According to r2SCAN, Fe$_{13}$Si$_{2}$ (P$\bar{1}$) has a K$_{0}$ of 171 GPa.
At the r2SCAN level, YRh$_{3}$Cu$_{2}$ (P6/mmm) shows a K$_{0}$ of 167 GPa.
At the r2SCAN level, cubic Laves phase PrPt$_{2}$ shows a K$_{0}$ of 165 GPa.
At the r2SCAN level, BaMgZnSi$_{2}$ (I$\bar{4}$m2) shows a K$_{0}$ of 59 GPa.
At the r2SCAN level, Pt2CuB (Cmcm, orthorhombic) shows a K$_{0}$ of 234 GPa.
According to r2SCAN, TaNbP (Pnma) has a K$_{0}$ of 215 GPa.
At the r2SCAN level, DyCoSn (Pnma) shows a K$_{0}$ of 78 GPa.
According to r2SCAN+U, angelellite (Fe$_{4}$O$_{3}$(AsO$_{4}$)$_{2}$) has a K$_{0}$ of 131 GPa.
At the r2SCAN+rVV10 level, Sr$_{4}$Rh$_{2}$CuZn (P$\bar{6}$m2) shows a K$_{0}$ of 29 GPa.
According to r2SCAN+rVV10, K$_{3}$GaSe$_{3}$ (P2$_{1}$/c) has a K$_{0}$ of 20 GPa.
According to r2SCAN, Ta$_{6}$NbMo$_{2}$ (C2/m) has a K$_{0}$ of 211 GPa.
At the r2SCAN level, MgCoGe (P4/nmm) shows a K$_{0}$ of 88 GPa.
According to r2SCAN, HfTiB$_{3}$ (Cmcm) has a K$_{0}$ of 238 GPa.
According to r2SCAN, Cr$_{3}$Rh$_{5}$ (Amm2) has a K$_{0}$ of 208 GPa.
At the r2SCAN level, TmCrB4 (Pbam, orthorhombic) shows a K$_{0}$ of 212 GPa.
At the r2SCAN level, Sc4BS3 (Cmmm) shows a K$_{0}$ of 104 GPa.
According to r2SCAN, PdPt$_{4}$Cu (P4/mmm) has a K$_{0}$ of 235 GPa.
According to r2SCAN, NbWIrPt (Pmmm) has a K$_{0}$ of 302 GPa.
At the r2SCAN level, Sr2RhAu3Ga4 (P-4m2) shows a K$_{0}$ of 80 GPa.
According to r2SCAN, La$_{2}$Hf$_{2}$O$_{5}$Se$_{2}$ (I4/mmm) has a K$_{0}$ of 113 GPa.
According to r2SCAN, Mg$_{4}$Pd$_{2}$Ga$_{5}$ (P2/m) has a K$_{0}$ of 69 GPa.
According to r2SCAN+U, MgVP$_{2}$O$_{7}$ (P$\bar{1}$) has a K$_{0}$ of 86 GPa.
According to r2SCAN+rVV10, lanthanum(III) sulfide (Pnma) has a K$_{0}$ of 77 GPa.
At the r2SCAN+rVV10 level, Sr$_{5}$CaAs$_{4}$ (Immm) shows a K$_{0}$ of 36 GPa.
At the r2SCAN level, La$_{2}$ScAg$_{2}$ (P4/mbm) shows a K$_{0}$ of 55 GPa.
According to r2SCAN, Sc3Ni2Cu2 (C2/m) has a K$_{0}$ of 104 GPa.
According to r2SCAN, IrSb$_{2}$ (P2$_{1}$/c) has a K$_{0}$ of 129 GPa.
At the r2SCAN level, Y2Rh5As2 (P4/mmm) shows a K$_{0}$ of 149 GPa.
At the r2SCAN level, V$_{5}$CrGa$_{2}$ (I4/mmm) shows a K$_{0}$ of 161 GPa.
According to r2SCAN+U, Ni$_{2}$CrV$_{3}$(PO$_{4}$)$_{6}$ (P1) has a K$_{0}$ of 153 GPa.
According to r2SCAN, TiTe (Pnma) has a K$_{0}$ of 51 GPa.
According to r2SCAN+rVV10, Ag2MgGaSe4 (I-4) has a K$_{0}$ of 56 GPa.